Simulation summary

When an O atom (neighbours Ga at 1.85 Å (which has 4 O), Ga at 1.98 Å (4 O), In at 2.13 Å (6 O); 3.9 Å from the defect) at an O vacancy holding one H (charge 0; as H on metal; the missing O was bonded to 4 Ga; nearest metals Ga at 1.7 Å, Ga at 2.0 Å, Ga at 2.1 Å, Ga at 2.1 Å and Ga at 3.3 Å) in amorphous indium-gallium oxide (1:2 In:Ga) is calculated with HSE06 on r2SCAN geometries (remark: a learned potential made the glass; this form is never the stable one in HSE06), the net s spin on the atom (in its PAW sphere) is 0.008 electrons and the net p spin on the atom (in its PAW sphere) is 0.057 electrons.
When a Zn atom (neighbours O at 2.00, 2.03, 2.07 and 2.19 Å; H at 1.78 Å; nearest metal Ga at 2.87 Å; 1.78 Å from the defect) at an O vacancy holding one H (charge 0; as H on metal; the missing O was bonded to 1 Ga and 2 Zn; nearest metals Zn at 1.6 Å, Zn at 1.8 Å, Ga at 2.2 Å, Zn at 3.3 Å and Ga at 3.3 Å) in amorphous InGaZnO4 of low density (5.53 g/cm³) is calculated with r2SCAN (remark: a learned potential made the glass; this form is never the stable one in HSE06), the net s spin on the atom (in its PAW sphere) is 0.010 electrons, the net p spin on the atom (in its PAW sphere) is 0.010 electrons and the net d spin on the atom (in its PAW sphere) is 0.004 electrons.